{"formula": "tetragonal Sr2Au4In3Sn", "sg": "P-4m2", "xc": "r2SCAN meta-GGA", "imaginary dielectric function ε2 (interband only) at 3 eV": 5.9, "imaginary dielectric function ε2 (interband only) at 5 eV": 5.1}
{"formula": "monoclinic Ca8RhSn2", "sg": "C2/m", "xc": "r2SCAN meta-GGA", "imaginary dielectric function ε2 (interband only) at 3 eV": 8.9, "imaginary dielectric function ε2 (interband only) at 5 eV": 3.9}
{"formula": "tetragonal BaPt3Si", "sg": "P4mm", "xc": "r2SCAN meta-GGA", "imaginary dielectric function ε2 (interband only) at 3 eV": 13, "imaginary dielectric function ε2 (interband only) at 5 eV": 5.1}
{"formula": "orthorhombic Au5Sb", "sg": "Cmmm", "xc": "r2SCAN meta-GGA", "imaginary dielectric function ε2 (interband only) at 0.5 eV": 75, "imaginary dielectric function ε2 (interband only) at 0.75 eV": 56, "imaginary dielectric function ε2 (interband only) at 1 eV": 50, "imaginary dielectric function ε2 (interband only) at 1.25 eV": 39, "imaginary dielectric function ε2 (interband only) at 1.5 eV": 32, "imaginary dielectric function ε2 (interband only) at 2 eV": 21}
{"formula": "tetragonal La2Ir4AlSi3", "sg": "P-4m2", "xc": "r2SCAN meta-GGA", "imaginary dielectric function ε2 (interband only) at 0.5 eV": 41, "imaginary dielectric function ε2 (interband only) at 0.75 eV": 36, "imaginary dielectric function ε2 (interband only) at 1 eV": 31, "imaginary dielectric function ε2 (interband only) at 1.25 eV": 21, "imaginary dielectric function ε2 (interband only) at 1.5 eV": 25, "imaginary dielectric function ε2 (interband only) at 2 eV": 14}
{"formula": "monoclinic Ca3Pt4Zn7", "sg": "C2/m", "xc": "r2SCAN meta-GGA", "imaginary dielectric function ε2 (interband only) at 3 eV": 8.7, "imaginary dielectric function ε2 (interband only) at 5 eV": 4.3}
{"formula": "cubic ordered Hf0.125Ti0.875N", "sg": "Fm-3m", "xc": "r2SCAN meta-GGA", "imaginary dielectric function ε2 (interband only) at 0.5 eV": 35, "imaginary dielectric function ε2 (interband only) at 0.75 eV": 9.8, "imaginary dielectric function ε2 (interband only) at 1 eV": 5.2, "imaginary dielectric function ε2 (interband only) at 1.25 eV": 4.0, "imaginary dielectric function ε2 (interband only) at 1.5 eV": 2.1, "imaginary dielectric function ε2 (interband only) at 2 eV": 1.6}
{"formula": "monoclinic Y6C2OSe3", "sg": "C2/m", "xc": "r2SCAN meta-GGA", "imaginary dielectric function ε2 (interband only) at 3 eV": 3.9, "imaginary dielectric function ε2 (interband only) at 5 eV": 7.1}
{"formula": "rhombohedral Rh3In2Sn2", "sg": "R-3m", "xc": "r2SCAN meta-GGA", "imaginary dielectric function ε2 (interband only) at 0.5 eV": 31, "imaginary dielectric function ε2 (interband only) at 0.75 eV": 31, "imaginary dielectric function ε2 (interband only) at 1 eV": 31, "imaginary dielectric function ε2 (interband only) at 1.25 eV": 35, "imaginary dielectric function ε2 (interband only) at 1.5 eV": 26, "imaginary dielectric function ε2 (interband only) at 2 eV": 15}
{"formula": "orthorhombic Rh6In5Ga", "sg": "Cmmm", "xc": "r2SCAN meta-GGA", "imaginary dielectric function ε2 (interband only) at 0.5 eV": 19, "imaginary dielectric function ε2 (interband only) at 0.75 eV": 23, "imaginary dielectric function ε2 (interband only) at 1 eV": 20, "imaginary dielectric function ε2 (interband only) at 1.25 eV": 18, "imaginary dielectric function ε2 (interband only) at 1.5 eV": 16, "imaginary dielectric function ε2 (interband only) at 2 eV": 16}
{"formula": "Pd2AgBi", "sg": "Fm-3m", "xc": "r2SCAN meta-GGA", "imaginary dielectric function ε2 (interband only) at 3 eV": 19, "imaginary dielectric function ε2 (interband only) at 5 eV": 6.7}
{"formula": "hexagonal Hf3B2Bi", "sg": "P6_3/mmc", "xc": "r2SCAN meta-GGA", "imaginary dielectric function ε2 (interband only) at 3 eV": 12, "imaginary dielectric function ε2 (interband only) at 5 eV": 9.0}
{"formula": "Ba2Ga4Al", "sg": "P21/m", "xc": "r2SCAN meta-GGA", "imaginary dielectric function ε2 (interband only) at 3 eV": 14, "imaginary dielectric function ε2 (interband only) at 5 eV": 4.9}
{"formula": "tetragonal HfNi2Si3", "sg": "I4/mmm", "xc": "r2SCAN meta-GGA", "imaginary dielectric function ε2 (interband only) at 3 eV": 19, "imaginary dielectric function ε2 (interband only) at 5 eV": 11}
{"formula": "hexagonal NdAuSb", "sg": "P6_3/mmc", "xc": "r2SCAN meta-GGA", "imaginary dielectric function ε2 (interband only) at 0.5 eV": 15, "imaginary dielectric function ε2 (interband only) at 0.75 eV": 15, "imaginary dielectric function ε2 (interband only) at 1 eV": 32, "imaginary dielectric function ε2 (interband only) at 1.25 eV": 25, "imaginary dielectric function ε2 (interband only) at 1.5 eV": 24, "imaginary dielectric function ε2 (interband only) at 2 eV": 22}
{"formula": "orthorhombic La2Zn5In3", "sg": "Ibam", "xc": "r2SCAN meta-GGA", "imaginary dielectric function ε2 (interband only) at 0.5 eV": 47, "imaginary dielectric function ε2 (interband only) at 0.75 eV": 28, "imaginary dielectric function ε2 (interband only) at 1 eV": 26, "imaginary dielectric function ε2 (interband only) at 1.25 eV": 24, "imaginary dielectric function ε2 (interband only) at 1.5 eV": 22, "imaginary dielectric function ε2 (interband only) at 2 eV": 23}
{"formula": "monoclinic Sc3Zr2NbN6", "sg": "C2/m", "xc": "r2SCAN meta-GGA", "imaginary dielectric function ε2 (interband only) at 3 eV": 2.1, "imaginary dielectric function ε2 (interband only) at 5 eV": 5.8}
{"formula": "tetragonal RuRh4Pt4", "sg": "I4/mmm", "xc": "r2SCAN meta-GGA", "imaginary dielectric function ε2 (interband only) at 3 eV": 15, "imaginary dielectric function ε2 (interband only) at 5 eV": 4.4}
{"formula": "rhombohedral ScAu3Al7", "sg": "R-3c", "xc": "r2SCAN meta-GGA", "imaginary dielectric function ε2 (interband only) at 3 eV": 21, "imaginary dielectric function ε2 (interband only) at 5 eV": 6.8}
{"formula": "monoclinic ScRhZn11", "sg": "C2/m", "xc": "r2SCAN meta-GGA", "imaginary dielectric function ε2 (interband only) at 3 eV": 20, "imaginary dielectric function ε2 (interband only) at 5 eV": 6.5}
{"formula": "rhombohedral Y8Sn3BiTe4", "sg": "R-3m", "xc": "r²SCAN+rVV10", "imaginary dielectric function ε2 (interband only) at 0.5 eV": 1.1, "imaginary dielectric function ε2 (interband only) at 0.75 eV": 4.2, "imaginary dielectric function ε2 (interband only) at 1 eV": 8.4, "imaginary dielectric function ε2 (interband only) at 1.25 eV": 12, "imaginary dielectric function ε2 (interband only) at 1.5 eV": 13, "imaginary dielectric function ε2 (interband only) at 2 eV": 12}
{"formula": "rhombohedral LaGdO2", "sg": "R-3m", "xc": "r2SCAN meta-GGA", "imaginary dielectric function ε2 (interband only) at 0.5 eV": 48, "imaginary dielectric function ε2 (interband only) at 0.75 eV": 59, "imaginary dielectric function ε2 (interband only) at 1 eV": 34, "imaginary dielectric function ε2 (interband only) at 1.25 eV": 28, "imaginary dielectric function ε2 (interband only) at 1.5 eV": 15, "imaginary dielectric function ε2 (interband only) at 2 eV": 6.3}
{"formula": "tetragonal RuRh2Au", "sg": "P4/mmm", "xc": "r2SCAN meta-GGA", "imaginary dielectric function ε2 (interband only) at 3 eV": 17, "imaginary dielectric function ε2 (interband only) at 5 eV": 4.8}
{"formula": "AlB2-type ThAl2", "xc": "r2SCAN meta-GGA", "imaginary dielectric function ε2 (interband only) at 0.5 eV": 61, "imaginary dielectric function ε2 (interband only) at 0.75 eV": 43, "imaginary dielectric function ε2 (interband only) at 1 eV": 40, "imaginary dielectric function ε2 (interband only) at 1.25 eV": 37, "imaginary dielectric function ε2 (interband only) at 1.5 eV": 36, "imaginary dielectric function ε2 (interband only) at 2 eV": 23}
{"formula": "CaIrGaSn", "sg": "Cmc21", "xc": "r2SCAN meta-GGA", "imaginary dielectric function ε2 (interband only) at 0.5 eV": 48, "imaginary dielectric function ε2 (interband only) at 0.75 eV": 33, "imaginary dielectric function ε2 (interband only) at 1 eV": 24, "imaginary dielectric function ε2 (interband only) at 1.25 eV": 21, "imaginary dielectric function ε2 (interband only) at 1.5 eV": 22, "imaginary dielectric function ε2 (interband only) at 2 eV": 12}
{"formula": "tetragonal CeCo2Si2", "sg": "I4/mmm", "xc": "r2SCAN meta-GGA", "imaginary dielectric function ε2 (interband only) at 3 eV": 8.8, "imaginary dielectric function ε2 (interband only) at 5 eV": 7.9}
{"formula": "Mg6ZnGa5", "sg": "Cmmm", "xc": "r2SCAN meta-GGA", "imaginary dielectric function ε2 (interband only) at 0.5 eV": 70, "imaginary dielectric function ε2 (interband only) at 0.75 eV": 23, "imaginary dielectric function ε2 (interband only) at 1 eV": 21, "imaginary dielectric function ε2 (interband only) at 1.25 eV": 34, "imaginary dielectric function ε2 (interband only) at 1.5 eV": 16, "imaginary dielectric function ε2 (interband only) at 2 eV": 15}
{"formula": "tetragonal YSc4Mg", "sg": "P4/mmm", "xc": "r2SCAN meta-GGA", "imaginary dielectric function ε2 (interband only) at 3 eV": 8.0, "imaginary dielectric function ε2 (interband only) at 5 eV": 4.7}
{"formula": "MoRh5In4", "sg": "P4/mmm", "xc": "r2SCAN meta-GGA", "imaginary dielectric function ε2 (interband only) at 0.5 eV": 75, "imaginary dielectric function ε2 (interband only) at 0.75 eV": 44, "imaginary dielectric function ε2 (interband only) at 1 eV": 31, "imaginary dielectric function ε2 (interband only) at 1.25 eV": 25, "imaginary dielectric function ε2 (interband only) at 1.5 eV": 22, "imaginary dielectric function ε2 (interband only) at 2 eV": 20}
{"formula": "SrPdGa4", "sg": "Pmma", "xc": "r2SCAN meta-GGA", "imaginary dielectric function ε2 (interband only) at 3 eV": 14, "imaginary dielectric function ε2 (interband only) at 5 eV": 5.8}
{"formula": "tetragonal La2MgSnC", "sg": "P4/mmm", "xc": "r2SCAN meta-GGA", "imaginary dielectric function ε2 (interband only) at 3 eV": 14, "imaginary dielectric function ε2 (interband only) at 5 eV": 8.3}
{"formula": "orthorhombic In2Bi", "sg": "Cmcm", "xc": "r²SCAN+rVV10", "imaginary dielectric function ε2 (interband only) at 0.5 eV": 83, "imaginary dielectric function ε2 (interband only) at 0.75 eV": 71, "imaginary dielectric function ε2 (interband only) at 1 eV": 69, "imaginary dielectric function ε2 (interband only) at 1.25 eV": 48, "imaginary dielectric function ε2 (interband only) at 1.5 eV": 33, "imaginary dielectric function ε2 (interband only) at 2 eV": 28}